First-principles data

Task: estimate the PBEsol result for wurtzite Ga₀.₇₅Sc₀.₂₅N containing 16.7 at.% indium relative to total cations (stress-free, Ga₂₈Sc₁₂In₈N₄₈ SQS supercell, one configuration) (remark: not checked against measurements).
Answer: longitudinal sound speed along c at open circuit 6.76 km/s

Task: estimate the optB88-vdW//rev-vdW-DF2 result for the reaction Ru(CH2CHCHCH)* → Ru* + CH2CHCHCH* on Ru(10-15) (remark: the same calculation in rev-vdW-DF2 missed its lab check; the top lies below the separated reactants or products).
Answer: activation barrier from the adsorbed reactant 0.51 eV

Task: estimate the PBEsol on HSE06 geometries result for the vacancy-H pair (V_{Si}–Hᵢ) in zinc-blende SiGe (an ordered alloy, charge -2, spin 1/2, about Cs symmetry, nucleus: Si with 4 Ge at 2.40 to 2.43 Å, 4.47 Å from the atom with the most spin, mean of 2 alike).
Answer: net spin on the atom (in its Voronoi cell) 0.011 electrons

Q: What does B2GP-PLYP-D3(BJ)//ωB97X-D3(BJ) give for the reaction MoO₂Cl(g) + e⁻ → MoOCl⁺(g) + O⁻(g) + e⁻ (remark: not checked against measurements)?
A: The thermochemical threshold energy at 0 K is 13.32 eV.

Q: What does r²SCAN+rVV10 give for the reaction N-H* + HfCl4 → N-HfCl3* + HCl on β-Si3N4(0001) with 6.0 OH and 6.0 NH per nm² (1.50 nm² cell) (remark: this method missed its lab check on barriers; a higher saddle may lie on the way; a lower path may exist; other bonds change too; the slab has a lower form)?
A: The transition-state energy (relative to the separated reactants) is 1.10 eV.

Q: What does r²SCAN on PBEsol geometries give for Ni₃Si in amorphous form (melt-and-quench method) (remark: one sample is partly crystalline; a learned potential made the glass)?
A: The density of states at the Fermi level is 0.69 states/(eV atom) and the energy above the Pm-3m crystal is 0.135 eV/atom.

Q: What does PBE0-D3(BJ)//ωB97X-D3(BJ) give for the gas-phase dissociative electron attachment e⁻ + Hf(OMe) → Hf + OCH3⁻ (remark: not checked against measurements; an atom's spin-orbit lowering may be too small)?
A: The thermochemical threshold energy at 0 K is 3.70 eV.

Task: estimate the B2GP-PLYP-D3(BJ)//ωB97X-D3(BJ) result for the gas-phase dissociative electron attachment e⁻ + SnH2Me2 → SnHMe2⁻ + H (remark: not checked against measurements).
Answer: thermochemical threshold energy at 0 K 1.57 eV

Task: estimate the HSE06 on r²SCAN+rVV10 geometries result for Zr-doped wurtzite GaN with Zr on 12.5% of cation sites and charge-compensating vacancies on 4.17% of cation sites (zero stress, single Ga₄₀Zr₆N₄₈ SQS, lowest-energy unconstrained switching path found, 48 f.u. reversed).
Answer: theoretical band gap (at the transition state) 2.88 eV

Task: estimate the r²SCAN on r²SCAN+rVV10 geometries result for H(O) substitutional point defect at the 180° domain wall with (100) wall plane in FE orthorhombic Pca2_1 HfO₂ (with the tetragonal pattern reversed and the polar layers in register, charge +1, defect at (0.25, 0.75, 0.25) of the non-polar parent's cell, 3-fold O site, one defect per 51 Å² of wall) (remark: not checked against measurements; uncorrected for its images' field, which can attract the wall).
Answer: size of its energy difference between the two domains 0.003 eV

Q: What does optB88-vdW//rev-vdW-DF2 give for cleavage of hydrogen from surface-bound CHNH, with CNH and H both staying adsorbed, on Mo₃Si(110) terminated by silicon (remark: not checked against measurements)?
A: The reaction energy (each species adsorbed separately) is 0.71 eV.

Task: estimate the r2SCAN result for oxygen interstitial (O_i) in amorphous In-Zn oxide with In:Zn = 1:1 (at a site where it rests at charge 0 as a peroxide ion, with O bonded to Zn at 2.16 Å, In at 2.18 Å, In at 2.30 Å, and O bonded to Zn at 2.16 Å, In at 2.16 Å, In at 2.39 Å) (remark: a learned potential made the glass; not checked against measurements, and a related check on crystals missed; a single hole may be bound too weakly; one site in one model; a lower form of another sort isn't counted).
Answer: effective correlation energy U -0.80 eV

Q: What does r2SCAN give for the O-H pair (O_{S}–Hᵢ) in 2H-MoS₂ (space group P6₃/mmc) (2H polytype, at the measured lattice, charge +1, C3v symmetry, atom: the defect's H, with 1 O as neighbours)?
A: The single-atom (Einstein) wavenumber (stiffest axis, with all other atoms held) is 3504 cm-1, the single-atom (Einstein) wavenumber (middle axis, with all other atoms held) is 743 cm-1 and the single-atom (Einstein) wavenumber (softest axis, with all other atoms held) is 743 cm-1.

Task: estimate the ωB97M-V//PBE0-D3(BJ) result for the gas-phase reaction ReO3(OiPr) → ReO3H + Me2CO (remark: not checked against measurements).
Answer: activation enthalpy at 298 K (one step) 209.9 kJ/mol, Gibbs energy of activation at 298 K and 1 bar (one step) 214 kJ/mol, Gibbs energy of activation at 500 K and 1 bar (one step) 216 kJ/mol and Gibbs energy of activation at 700 K and 1 bar (one step) 217 kJ/mol

Q: What does PBEsol ΔSCF on r²SCAN+rVV10 geometries give for a C atom (in C6H18HfN3; bonded to 3 H and N; one of 6 alike) of the adsorbed product of the step S-H* + Hf(NMe2)4 → S-Hf(NMe2)3* + HNMe2 on zinc-blende ZnS(110), with one H2S for each top Zn, a third of them split into SH and H (adsorbed at a surface density of 0.82 × 10¹⁴ per cm²) (remark: its lab check passed, but had no case like this; the surface is metastable, as it has a lower form; the product may have lower forms)?
A: The core-level C 1s binding energy (from the vacuum level of the adsorbate-free surface, calibrated to one measured line) is 290.21 eV.

Task: estimate the CCSD(T)//ωB97X-D3(BJ) result for the gas-phase dissociative electron attachment e⁻ + O2CH → CO2 + H⁻ (parent molecule: the neutral radical of the formato ligand) (remark: not checked against measurements).
Answer: thermochemical threshold energy at 0 K -1.35 eV

Q: What does r²SCAN+rVV10 give for a vacuum-separated HfO₂ (101) slab containing 2 cation planes and constructed from the tetragonal structure (space group P42/nmc) (indexing cell: 3.6 × 3.6 × 5.2 Å, in-plane lattice: relaxed, reference area: as cut, surfaces: bare) (remark: not checked against measurements; the film left that phase as it relaxed, and what it became depends on the search)?
A: The effective coordination number in cation layer 1 (counted from the surface, mean of both faces) is 6.9.

Q: What does r²SCAN-D4//ωB97X-D3(BJ) give for the gas-phase dissociative electron attachment e⁻ + HfBr4 → HfBr3⁻ + Br (remark: not checked against measurements)?
A: The thermochemical threshold energy at 0 K is 3.36 eV.

Q: What does PBE0-D3(BJ)//ωB97X-D3(BJ) give for the gas-phase dissociative electron attachment e⁻ + THF → C4H7O⁻ (SMILES [CH]1CCCO1) + H (parent molecule: tetrahydrofuran) (remark: not checked against measurements)?
A: The thermochemical threshold energy at 0 K is 4.10 eV.

Q: What does RPBE//rev-vdW-DF2 give for SiOH adsorbed on Mo/Si-terminated tetragonal MoSi2(110) (remark: the same calculation in rev-vdW-DF2 missed its lab check)?
A: The formation energy (against H2O(g), SiH4(g) and H2(g)) is -0.88 eV.

Q: What does PBE0-D3(BJ) on r²SCAN+rVV10 geometries give for the reaction Si-O + H2O → Si-OH + H-O of one molecule with one Si-O bond in vitreous Na₂Si₂O₅ (one typical scissile bond of 1.58 Å, first coordination shell of the attacked Si: 4 O, of the leaving O: 1 Si, 3 Na at 92°, 108° and 132° from the bond) (remark: a learned potential made the glass)?
A: The theoretical gap of the cell at Γ (before the molecule comes) is 6.20 eV and the theoretical gap of the cell at Γ (with the molecule beside it, before it reacts) is 6.23 eV.

Task: estimate the r²SCAN+rVV10 on rescaled rev-vdW-DF2 geometries result for Zr in place of one Sc atom 0.2 Å below the Al/Sc-terminated Al3Sc(111) surface (remark: the same calculation in rev-vdW-DF2 missed its lab check on pure metals).
Answer: substitution energy (Zr taken from solid Zr, Sc returned to solid Sc) -0.29 eV and segregation energy (from the like site 4.9 Å deep, negative if this site is favored) -0.04 eV

Q: What does PBEsol (partly with r²SCAN force constants) + T-matrix give for interstitial Fe in wurtzite AlN (space group P63mc) (charge +1, 3 unpaired electrons) (remark: not checked against measurements; the defect's scattering is probably a little low; a weak resonance can come from the cell's size; leaves out scattering by the defect's spin or reorientation)?
A: The resonant phonon-scattering frequency is 4.6 THz.

Q: What does transition-state theory on PBE0-D3(BJ) give for the gas-phase reaction IrI3 + NH3 → IrI2(NH2) + HI (remark: not checked against measurements; the saddle lies below the separated products; a ground state's spin is unsure; the products need a change of spin; the barrier from the reactants' complex may be much higher)?
A: The log10 of the rate per molecule in s⁻¹ under 100 Pa of the co-reactant (200 °C) is -3.1, the log10 of the rate per molecule in s⁻¹ under 100 Pa of the co-reactant (300 °C) is -2.1 and the log10 of the rate per molecule in s⁻¹ under 100 Pa of the co-reactant (400 °C) is -1.3.

Task: estimate the rev-vdW-DF2 result for the reaction SiH3SiH2* → SiH3* + SiH2* on Si-terminated MnP-type RhSi(011) (axes b < a < c) (remark: the saddle has no imaginary mode on a rigid slab; the saddle is mainly another motion than the bond's breaking).
Answer: Si-Si distance in the transition state (breaking bond) 2.93 Å, net Bader charge on the adsorbate in the transition state 0.27 e and zero-point correction to the forward barrier -0.04 eV

Task: estimate the HSE06 result for a C interstitial (Cᵢ) in anosovite-type Ta₃N₅ (remark: a lower state may be missing; this method missed its lab check).
Answer: transition level above valence band (+4/+2) 1.84 eV, transition level below conduction band (+4/+2) 0.43 eV, transition level above valence band (+2/-2) 1.89 eV and transition level below conduction band (+2/-2) 0.38 eV

Task: estimate the HSE06 ΔSCF on r²SCAN+rVV10 geometries result for a Ru atom (bonded to 4 O, and to 2 O of the surface) of intact adsorbed RuO4 on bare, unpassivated amorphous InGaZnO₄ (adsorbed at a surface density of 0.86 × 10¹⁴ per cm²) (remark: its lab check passed, but had no case like this; one small patch, and a learned potential made the glass; its calibration, in a metal, may not carry over; less sure, as electrons probably drifted into a level that the hole pulls down; functionals disagree widely; less sure for a transition metal in a compound).
Answer: core-level Ru 3d5/2 binding energy (from the vacuum level of the adsorbate-free surface, calibrated to one measured line) 293.95 eV

Task: estimate the r2SCAN result for charge-compensated Ba-doped tetragonal ZrO₂ (P42/nmc) with Ba on 3.12% of cation sites and vacancies on 1.56% of O sites (film constrained in plane to the (001) net of the polar phase, biaxially strained by -1%, own lowest-energy orientation, alloy modeled by one Zr₃₁BaO₆₃ SQS) (remark: not checked against measurements).
Answer: mean optical permittivity 5.03

Task: estimate the r2SCAN result for a vacancy of Si in HfSiO4 (space group I41/amd) (net spin 1 μB at charge -3 and 0 μB at charge -4, in a metastable form at charge -4) (remark: one charge is never the lowest (negative U); such values missed their lab check).
Answer: emission width at 0 K (electron capture at charge -3) 0.57 eV and emission width at 0 K (hole capture at charge -4) 0.42 eV

Q: What does HSE06 on r²SCAN geometries give for an In atom (bonded to 6 O; to 5 O without the defect; 3.63 Å from the defect) at interstitial H (charge -1; as H on metal; nearest metals In at 1.8 Å, In at 2.5 Å, In at 2.9 Å, Zn at 3.3 Å and Zn at 3.5 Å) in amorphous phase of In-Ga-Zn-O with 4:1:1 cation stoichiometry (remark: such values missed their lab check, which had only other elements; a learned potential made the glass; usually not the lowest form at this charge; includes a lasting rearrangement of the glass)?
A: The quadrupole coupling C_Q of ¹¹⁵In is -201 MHz.

Q: What does r²SCAN with semicore states give for an O atom (bonded to 1 In and 2 Ga at 1.87 to 2.14 Å) in amorphous phase of In-Ga-Zn-O with 2:2:1 cation stoichiometry (undefected host, quenched structure no. 7) (remark: such values missed their lab check; a learned potential made the glass)?
A: The quadrupole coupling C_Q of ¹⁷O is 5.12 MHz.

Task: estimate the HSE06 on r²SCAN+rVV10 geometries result for antipolar orthorhombic (Pbca) ZrO2 with uncompensated vacancies on 4.69% of the O sites (stress-free, Zr32O61 cell) (remark: not checked against measurements).
Answer: energy relative to the polar Pca21 phase -12.2 meV per formula unit